Computed values

## the reaction Rh(acac)(CO)2* + O* → Rh(acac)(CO)* + CO2* on Rh(100), acac: acetylacetonate
rev-vdW-DF2 results
remark: this method missed its lab check
activation barrier from the separately adsorbed reactants: 1.71 eV

## the reaction HCOOH* + F* → HCOO* + HF* on Mo(321) precovered with 10.8 F per nm², 1.11 nm² cell
rev-vdW-DF2 results
remark: this method missed its lab check on clean surfaces' barriers
activation barrier from the separately adsorbed reactants: 0.75 eV
reverse activation barrier from the separately adsorbed products: 0.59 eV